DFT results

Calculations on a Ga atom (bonded to 5 O; 3.71 Å from the defect) at interstitial H (charge -1; as H on metal; nearest metals Zn at 1.6 Å, In at 1.8 Å, In at 3.4 Å, In at 3.4 Å and Zn at 3.4 Å) in a-InGaZnO<sub>4</sub> model prepared by cooling at 3 K/ps with DFT (r2SCAN) (remark: such values missed their lab check; a learned potential made the glass; usually not the lowest form at this charge; includes a lasting rearrangement of the glass) yield a ⁷¹Ga quadrupolar coupling constant C_Q of -16.7 MHz and an asymmetry η<sub>Q</sub> of the quadrupole coupling tensor of 0.73.